Computed values

Sc6Ga2CN (space group #225)
functional: r2SCAN
volume per atom: 17.2 Å3/atom

Ca2Zn3InGa4 (space group P-4m2)
functional: r2SCAN
n(Ga 4s) per atom summed over filled states: 1.4
Ga 4s-band center vs. E_F (occupied states): -6.33 eV
n(Ga 4p) per atom summed over filled states: 2.9
Ga 4p-band center vs. E_F (occupied states): -2.75 eV

Pb2Cu(AsO4)2 (space group C2/m)
functional: HSE06
theoretical band gap E_g: 3.86 eV

Bi3SbSe6 (space group P21/m)
functional: r2SCAN+rVV10
K/μ: 2.95
longitudinal sound velocity v_L: 2.54 km/s
transverse elastic wave velocity v_t: 1.23 km/s
average acoustic velocity: 1.38 km/s
θ_D: 134 K
theoretical minimum κ_L: 0.29 W/(m·K)